Al(CH₃)₃F* → Al(CH₃)₃* + F* on C-precovered, Al-terminated Al₃Ta(110) (8.6 C/nm²), periodic surface cell of 1.4 square nanometres
functional: harmonic transition-state theory on RPBE//rev-vdW-DF2
remark: the surface itself rearranges; the layer rearranges into a lower form than its reference; the layer has a lower arrangement that the search missed; counts from the reactant's rearranged layer; may include a further rebuilding of the surface; further bonds break past the saddle
log10(k_1/s⁻¹), forward step, T = 200 °C: 5.1
log10(k_1/s⁻¹), forward step, T = 300 °C: 6.7
log10(k_1/s⁻¹), forward step, T = 400 °C: 7.9

GaSb, Ta replacing Ga (Ta_Ga), neutral charge state, spin magnetic moment 2 μ_B
functional: PBEsol (partly with r²SCAN force constants) + T-matrix
remark: not checked against measurements; leaves out scattering by the defect's spin or reorientation; the host's gap nearly or wholly closes in this functional; sensitive to a small gap between the defect's levels
lowest frequency of resonant phonon scattering, identified from phase shifts, sharp or broad: 1.4 THz

m-ZrO₂, interstitial C atom (Cᵢ), spin magnetic moments of 1 and 0 μB in charge states -3 and -4, respectively, metastable in charge state -3
functional: HSE
remark: one charge is never the lowest (negative U); the same atoms are lower as another defect; the host also self-traps holes; such energies were too low in their lab check
vertical photoluminescence energy for hole capture at charge -4: 2.16 eV
optical ionization energy (vertical) for hole detrapping from charge -3: 4.79 eV

Br/Si(100)-(2×1) (two Br per dimer, one on each atom), one impact of a neutral 5 eV Cl atom, incident along the surface normal, aim point 0.1 Å from the topmost Si, trajectory 0.77 Å from Br (2.1 Å above the top) and 0.10 Å from a top Si, T = 0 K, depth measured down from the topmost host atom (negative above)
functional: r²SCAN molecular dynamics
remark: one trajectory, not a mean
E_kin of the projectile at 78.4 fs: 1.69 eV
E_kin of the projectile at 98.9 fs: 1.72 eV
E_kin of the projectile at 119.8 fs: 1.64 eV
E_kin of the projectile at 140.8 fs: 1.59 eV
E_kin of the projectile at 182.8 fs: 1.58 eV
E_kin of the projectile at 203.8 fs: 1.57 eV

non-crystalline In-Zn oxide of metal composition In:Zn = 1:2, Zn atom (bonded to 4 O; 3.07 Å from the defect) at interstitial H (charge -1; as a hydroxyl; nearest metals Zn at 2.2 Å, In at 2.5 Å, Zn at 2.5 Å, Zn at 2.6 Å and Zn at 2.7 Å)
functional: r²SCAN
remark: not checked against measurements; a learned potential made the glass; it may ionize in a larger cell; metals trap two of the electrons, and in HSE06 such forms are almost never as stable as charge +1; includes a lasting rearrangement of the glass; without the cell's charged background, about 0.2 eV higher per unit of positive charge; with the core hole its sign may differ
initial-state contribution to the Zn 1s binding energy shift from the average over Zn atoms in the defect-free film: 0.06 eV
initial-state Zn 1s core-level binding energy shift relative to the same atom in the defect-free structure: -0.10 eV

gaseous InMe(acac), name: (acetylacetonato)(methyl)indium
functional: binary-encounter-Bethe (BEB) theory on G0W0 levels//ωB97X-D3(BJ)
remark: not checked against measurements
electron energy at the ionization cross section maximum: 78 eV

S_Ni at the NiSi₂(111) (Si-terminated)/TiN(111) (N-terminated) coincidence interface, solute substitution for Ni at a distance of 1.7 Å from the interface plane, one solute per 0.88 nm², 7:12 surface-cell coincidence, 10.9° rotation, strain on TiN -2.8% and -2.8%
functional: r²SCAN
remark: not checked against measurements; an idealized interface, with no sites tried inside the TiN
solute binding energy relative to a substitutional site in bulk NiSi₂, negative if bound: -2.66 eV

third transition state in the aqueous cleavage of the Si-O bond of Si(OH)3-OAs(OH)2 (a cluster model of arsenic-doped oxide) by two HF, 3 further explicit waters, etchant at 1 mol/L, its parts already together, associative path; at this point: Si-O breaks
functional: ωB97M-V/SMD//B3LYP-D4
bond order (Wiberg) of the Si–O linkage to the departing fragment: 0.27
q_IAO(central Si): 1.92 e
charge of the departing O atom in the intrinsic atomic orbital basis: -0.80 e

AlN, Zr–Y defect pair (Zr_Al–Y_Al), charge 0, spin 1/2, about Cs symmetry, nucleus: Al with 4 N at 1.86 to 1.90 Å, 3.21 Å from the atom with the most spin, mean of 2 alike
functional: PBEsol on HSE06 geometries
remark: the isotropic part lacks core polarization
²⁷Al isotropic hyperfine coupling constant: 17.6 MHz
²⁷Al dipolar hyperfine coupling b (A_∥ = a_iso + 2b): 1.16 MHz

amorphous In-Ga-Zn-O (In:Ga:Zn = 1:2:1), O atom (neighbours Ga at 1.82 Å (which has 4 O), Ga at 1.87 Å (4 O), In at 2.27 Å (6 O); 2.66 Å from the defect) at an O vacancy (charge +2; the missing O was bonded to 2 Ga and 1 Zn; nearest metals Ga at 2.5 Å, Zn at 2.7 Å, Ga at 2.7 Å, Ga at 2.9 Å and Ga at 3.1 Å)
functional: HSE06 on r²SCAN geometries
remark: such values missed their lab check; a learned potential made the glass
NQCC C_Q for ¹⁷O: 5.30 MHz
quadrupolar asymmetry parameter η_Q: 0.53

reaction Pt(CH3)2(cod)(g) + 5/2 chd(g) → Pt(s) + 7/2 C6H6(g) + C2H4(g) + C2H2(g) + 11/2 H2(g), chd: 1,3-cyclohexadiene, cod: 1,5-cyclooctadiene
functional: ωB97M-V with measured sublimation enthalpies
remark: this method missed its lab check
enthalpy change of the reaction at 298 K: 1.64 eV

hydroxyl-covered wurtzite-type ZnO(0001) bearing 5.6 bridge-bonded OH groups per square nanometer, Cl atom (in AlCl2; bonded to Al, and to Zn of the surface) of reacted AlCl3 (split into AlCl2 (on O and Zn) and Cl (on Zn)), 0.92 nm⁻² coverage
functional: HSE06 ΔSCF on r²SCAN+rVV10 geometries
remark: not checked against measurements; the slab has an unscreened polarization field; other products may be lower
ΔBE(Cl 2p3/2) vs. Cl bonded to Al in AlCl₃(g): -3.66 eV

RhAl in #221, Bi diffusing by the vacancy mechanism, Rh-site species + V_Rh pair, chemical-potential range cut off by elemental precipitation or spontaneous vacancies, stability against other compounds not imposed
functional: r²SCAN
remark: this method missed its lab check; may not be converged with the cell's size; an upper bound; diffusion in real samples may be far faster
activation energy of diffusion with equilibrium vacancies, Rh-rich: 4.79 eV
activation energy of diffusion with equilibrium vacancies, Al-rich: 3.01 eV

amorphous In-Ga-Zn-O (In:Ga:Zn = 4:1:1), O atom (neighbours Ga at 1.86 Å (which has 4 O), Zn at 2.02 Å (4 O), In at 2.24 Å (5 O), In at 2.43 Å (6 O); 2.14 Å from the defect) at an O vacancy (charge +2; the missing O was bonded to 2 In and 1 Ga; nearest metals In at 2.0 Å, Ga at 2.1 Å, In at 2.7 Å, Zn at 3.1 Å and Ga at 3.1 Å)
functional: r²SCAN with half a core hole
remark: such values missed their lab check; a learned potential made the glass
O K-edge absorption onset shift relative to the same atom without the defect: 0.10 eV
shift of the intensity-weighted mean energy of the O K-edge absorption vs. the same atom with the defect absent: -0.47 eV

ZnInGaO4 in R3m, Pb on In's site, ordered model, charge +1
functional: r²SCAN
distance of the lead atom from its nominal lattice position: 0.02 Å

amorphous In-Ga-Zn oxide (In:Ga:Zn = 3:2:1), O atom (neighbours Ga at 1.82 Å (which has 4 O), Zn at 1.95 Å (4 O), In at 2.10 Å (6 O); 3.83 Å from the defect) at an O vacancy holding one H (charge -1; as H on metal; the missing O was bonded to 1 In and 2 Ga; nearest metals Ga at 1.8 Å, In at 2.4 Å, Ga at 2.8 Å, In at 3.4 Å and Ga at 3.5 Å)
functional: HSE06 ΔSCF on r²SCAN geometries
remark: not checked against measurements; a learned potential made the glass; it may ionize in a larger cell; metals trap two of the electrons, and in HSE06 such forms are almost never as stable as charge +1; without the cell's charged background, about 0.2 eV higher per unit of positive charge
O 1s chemical shift in binding energy, referenced to the average of all O sites in the defect-free film: 0.06 eV

distorted cubic TaN(100) without adsorbates, C atom (in C6H18N3Sn; bonded to 3 H and N; one of 6 alike) of reacted Sn(NMe2)4 (split into C6H18N3Sn (on Ta) and C2H6N (on Ta)), 0.65 nm⁻² coverage
functional: r²SCAN on r²SCAN+rVV10 geometries
remark: the thin slab distorts; the surface is metastable, as it has a lower form; other products may be lower
initial-state Bader charge of C (no core hole): 0.30 e
Q_Bader of C (final state, incl. core-hole charge): -0.82 e
Bader electrons gained by the adsorbate upon core-hole creation (overestimates the charge transfer): 0.47
range of initial-state C 1s core-level shifts among like atoms (max − min): 0.29 eV

polar Pca2_1 Hf₀.₅Zr₀.₅O₂(001) slab between the (110) faces of two molybdenum electrodes shorted together, 8 cation planes thick, ordered alloy, bcc Mo strained to fit the film, abrupt single-domain model, polarization relative to cubic fluorite, Al replacing the metal in the top electrode's first plane, P pointing toward the top interface
functional: RPBE on r²SCAN+rVV10 geometries
remark: not checked against measurements
out-of-plane electric field in the film (negative when opposite to the polarization): -4.6 MV/cm

amorphous SiO2 with 4.1 OH per nm², band of the umbrella of CH3 bonded to C (mixed with the wag of CH2 bonded to C and N; one mode per cell) at the reacting site after the step O-H* + (O)2Hf(NEtMe)2* → (O)3Hf(NEtMe)* + HNEtMe (earlier: Hf(NEtMe)4 binds at O-H and loses NEtMe as HNEtMe, then the grafted group loses NEtMe as HNEtMe to another O-H), 1.5 nm² cell
functional: r²SCAN+rVV10
remark: such values missed their lab check in r2SCAN+rVV10; one small patch, and a learned potential made the glass; the product may have lower forms
harmonic wavenumber: 1390 1/cm

aqueous species Cu(CN)₂(H₂O)⁻, T-shaped, singlet, ligand bound by 2 C; ligand, in any protonation state: cyanide
functional: B3LYP-D4/C-PCM with no outer waters
Cu–C(ligand) distance: 1.909 Å
distance between copper and the coordinated water oxygen: 2.441 Å

ZrC in #225, interstitial B atom (Bᵢ), most stable position, B coordination: 3 C + 1 Zr
functional: r²SCAN
shortest B-C interatomic distance: 1.70 Å
shortest B-Zr interatomic distance: 2.13 Å
distance from B to the nearest ideal Zr lattice site: 1.71 Å

4H-SiC, S–N defect pair (S_C–N_C), 4H polytype, charge 0, spin 1/2, on the hexagonal site of C and the quasi-cubic site of C, about Cs symmetry, nucleus: C with 4 Si at 1.84 to 1.89 Å, 1.84 Å from the atom with the most spin
functional: HSE
remark: probably depends on the cell's size; rough, as it's sensitive to the k-mesh
isotropic HFCC for ¹³C: 46.5 MHz
axial component b of the carbon-13 hyperfine tensor (A∥ = a + 2b): 1.18 MHz

pristine Ir(111) slab, band of the Si-H stretch of SiH bonded to Cl and two Ir (one mode per cell) at the reacting site before the step SiH2Cl* → SiH2* + Cl* (earlier: SiH2Cl2 dissociates at its bond to Cl), slab model with a cell area of 1.0 nm²
functional: GGA-PBEsol
remark: one H had left the Si atom beforehand, which the equation doesn't show
average bond length for the stretching mode: 1.494 Å

ferroelectric orthorhombic HfO₂, N replacing O (N_O), on O bonded to 4 Hf at 2.18 Å on average, magnetization 0 μB per cell at charge +7 and 1 μB per cell at charge +6
functional: HISS
remark: it has rearranged away from the named sites; a lower electronic state was found; one charge is never the lowest (negative U); an unsure charge correction; the carrier changes its orbital on the way; one vibration describes it poorly; a lower structure may be missing; from an extrapolated curve; such barriers missed their lab check, and real ones can be far lower
classical barrier for electron capture at charge state +7 (configuration-coordinate diagram): 0.00 eV

non-crystalline In-Zn oxide of metal composition In:Zn = 1:3, Zn atom (bonded to 4 O; 3.70 Å from the defect) at an O vacancy holding one H (charge +1; as H on metal; the missing O was bonded to 1 In and 3 Zn; nearest metals Zn at 1.8 Å, In at 2.1 Å, Zn at 2.5 Å, Zn at 2.6 Å and Zn at 2.9 Å)
functional: r²SCAN
remark: not checked against measurements; a learned potential made the glass; without the cell's charged background, about 0.2 eV higher per unit of positive charge; with the core hole its sign may differ
initial-state contribution to the Zn 1s binding energy shift from the average over Zn atoms in the defect-free film: 0.65 eV
initial-state Zn 1s core-level binding energy shift relative to the same atom in the defect-free structure: 0.12 eV

CuAu-I ordered InGaAs₂ in #115, Fe replacing Ga (Fe_Ga), total magnetic moment 5 μB for q = 0 and 4 μB for q = -1
functional: HISS
remark: a lower electronic state was found; a real capture probably passes through an excited state; from an extrapolated curve; such barriers missed their lab check, and real ones can be far lower
classical barrier for electron capture at charge state 0 (configuration-coordinate diagram): 1.59 eV

zincblende SiGe in #216, F–Sb defect pair (Fᵢ–Sb_Si), an ordered alloy, charge 0, Cs symmetry, local vibrational mode: the 2nd highest of 5 found about its light atoms, mostly of atoms other than the defect's F
functional: r²SCAN
remark: the defect has a further local mode, which wasn't calculated
harmonic wavenumber: 425 1/cm
ω_harm (64-site cell, 1 k-point): 427 1/cm
wavenumber ν̃ in the harmonic approximation (Si-30 replacing one Si-28 atom 1.84 Å away from the defect's F): 420 1/cm

zircon-type ZrSiO₄, P replacing Si (P_Si), spin magnetic moments of 1 and 0 μB in charge states -2 and -3, respectively, metastable in charge state -3
functional: HSE
remark: one charge is never the lowest (negative U)
E(3−/2−) - E_VBM: 6.15 eV
E_CBM - E(3−/2−): 0.31 eV

wurtzite GaN in P63mc, Li on Ga's site next to Si on Ga's site, charge +1, spin 1, about C1 symmetry, nucleus: Ga with 4 N at 1.93 to 1.98 Å, 1.94 Å from the atom with the most spin
functional: PBEsol on HSE06 geometries
nuclear quadrupole coupling constant (NQCC) of gallium-69: -11.4 MHz
net unpaired spin inside the atomic Voronoi polyhedron: -0.001 electrons

subsurface interstitial B under the Ni/Si-terminated NiSi(010) surface, axes b < a < c, 1.7 B atoms/nm², most stable site 2.15 to 4.3 Å deep
functional: rev-vdW-DF2
B local vibrational mode (LVM) frequency, lowest of three, host frozen: 357 1/cm
frequency ν of the second stiffest of the three localized B modes with the host held fixed: 486 1/cm
largest of the three boron vibration frequencies in the rigid-lattice approximation: 497 1/cm

non-crystalline In-Zn oxide of metal composition In:Zn = 1:1, O atom (of a hydroxyl; neighbours In at 2.08 Å (which has 5 O), In at 2.32 Å (6 O), In at 2.39 Å (6 O); H at 1.013 Å; 1.01 Å from the defect) at interstitial H (charge +1; as a hydroxyl; nearest metals Zn at 2.5 Å, In at 2.6 Å, In at 2.6 Å, In at 2.7 Å and In at 3.1 Å)
functional: HSE06 on r²SCAN geometries
remark: such values missed their lab check; a learned potential made the glass; includes a lasting rearrangement of the glass
NQCC C_Q for ¹⁷O: 3.98 MHz
quadrupolar asymmetry parameter η_Q: 0.63

non-crystalline Ga-Zn oxide of metal composition Ga:Zn = 5:1, Ga atom (with a share of the trapped electrons; neighbours O at 1.84, 1.90 and 1.96 Å; nearest metal Ga at 2.39 Å; 1.56 Å from the defect) at an O vacancy (charge 0; the missing O was bonded to 3 Ga; nearest metals Ga at 1.5 Å, Ga at 1.6 Å, Ga at 2.8 Å, Ga at 3.1 Å and Ga at 3.7 Å)
functional: LAK ΔSCF on r²SCAN geometries
remark: not checked against measurements; a learned potential made the glass
Ga 2p chemical shift in binding energy, referenced to the average of all Ga sites in the defect-free film: -0.20 eV